Computed values

DFT-LDA run on In6AsP5 in P31m (remark: doubtful: it includes the strain energy of another functional's geometry) finished: energy of mixing ΔE_mix (reference states: InP and InAs, both in space group P63mc) = 1.454 meV per atom
WC run on ScGeO in P4/nmm, (100) surface plane, 5.5 Å film (remark: doubtful) finished: average DOS within approximately ±0.2 eV of the Fermi level = 0.243 states/eV per atom
revTPSS run on Al2GaPAs2 in Imm2, (010) surface, 11.9 Å film (remark: doubtful: it includes the strain energy of another functional's geometry) finished: surface energy σ = 0.79 J m-2
r2SCAN+D3(BJ)-ATM run on 4Hb-TaSe2, vanadium on the Ta site (site 2 of 2), 6.25% V (remark: doubtful) finished: M_tot per cell = 5.765 Bohr magnetons
HSE run on Rh2ZnIn5 in P42/m finished: calculated band gap = 0.00 eV
SCAN+rVV10 run on KTmS2 in R-3m finished: magnetic moment per atom = 0.50 μ_B/atom
SevenNet-l3i5 (machine-learned potential) run on K3Au3As2 in R-3m, neutral Au_As center, 32-atom cell, from the pure elements finished: defect formation enthalpy ΔH_f = 1.13 eV
GGA-PBEsol run on ordered Sc0.5Al0.5N in P4/nmm, (100) surface plane, 12.3 Å film finished: ionization potential (IP) = 3.94 eV
N12 run on Cd3Hg2ZnSe6 in Pm, As_Se center (site 5 of 6), 1 in 12 (remark: doubtful) finished: M_tot per cell = 0.439 Bohr magnetons, maximum local spin moment = 0.079 Bohr magnetons
r2SCAN+D4 run on BeHgS2 in R3m, (11-20) surface, 9.3 Å film finished: calculated minimum direct band gap = 1.783 eV
GGA-PBEsol run on LaZnAs2 in P4/nmm, (100) surface plane, 6.1 Å film finished: average DOS within approximately ±0.2 eV of the Fermi level = 0.430 states/eV per atom
GGA-PBEsol run on Cu4GaP10 in R3m, neutral P vacancy (site 2 of 4), 30-atom cell finished: average DOS within approximately ±0.4 eV of the Fermi level = 0.237 states/eV per atom